GGA-PBEsol gives Lu substituting for Sc (9-fold site) in Sc6Ru5Sn (C2/m) (1 in 12) a DOS within ~0.4 eV of E$_F$ of 0.443 states/eV per atom. GGA-PBEsol gives the (010) face of TlNi$_3$O$_6$ (C2/m, no. 12) (t$_{film}$ = 12.7 Å) a DOS within ~0.2 eV of E$_F$ of 0.439 states/eV per atom, a degree of spin polarisation around E$_F$ of -33.10 % and a largest single-site spin moment (m$_{max}$) of 0.578 Bohr magnetons. optPBE-vdW predicts that a Ta-for-Ti substitution in TiSe$_2$ (C2/m, no. 12) (sublattice concentration 1/12) has a DOS within ~0.4 eV of E$_F$ of 0.399 states/eV per atom. r²SCAN+rVV10 predicts that Hf$_2$Ni$_2$GaBi (I$\bar{4}$2d, no. 122) has an electron band mass of 0.55 m₀. GGA-PBEsol gives Mg4Ir2GeSi (P-6m2) a lowest Γ-point phonon frequency excluding acoustic modes (imaginary reported as negative) of 79.97 cm-1. HSE predicts that the (11-20) surface of In2Al2PAs3 (P3m1) (6.2 Å film) has an E$_{vac}$ − E$_{CBM}$ of 4.10 eV. GGA-PBEsol predicts that a Ti-for-Eu substitution in EuLaI$_4$ (C2/c, no. 15) (sublattice concentration 1/4) has a substitutional energy of 3.68 eV. GGA-PBEsol predicts that a (001) thin film of NiAu$_2$ (thickness ≈ 13 Å, Cu substituted for the outermost Au) has a DOS within ~0.2 eV of E$_F$ of 0.899 states/eV per atom, a degree of spin polarisation around E$_F$ of -37.90 % and a largest single-site spin moment (m$_{max}$) of 0.303 Bohr magnetons. r²SCAN+SOC gives a vanadium-for-W substitution in Zr$_3$WN$_6$ (Cmc2$_1$, no. 36) (sublattice concentration 1/4) (remark: doubtful: it includes the strain energy of another functional's geometry) a substitutional energy of 0.23 eV. HSE gives a Zr-for-W substitution (site 2 of 3) in W$_3$MoCrN$_5$ (P3m1, no. 156) (sublattice concentration 1/12) (remark: doubtful: the cells may differ in a second way, such as a distortion that only some of them made, so their differences needn't come from the stated change) a substitutional energy of -4.37 eV. MS0 predicts that Ba$_2$SrIrO$_6$ (C2/m, no. 12) (remark: doubtful: it includes the strain energy of another functional's geometry) has a mixing energy relative to Ba$_3$IrO$_6$ and Sr$_3$IrO$_6$ in the C2/m structure of -56.08 meV atom⁻¹. r²SCAN+D3(BJ)-ATM gives a Pt-for-Cu substitution in Rh$_4$CuZnGa$_2$ (P4/mmm, no. 123) (sublattice concentration 1/4) a substitutional energy of 0.66 eV.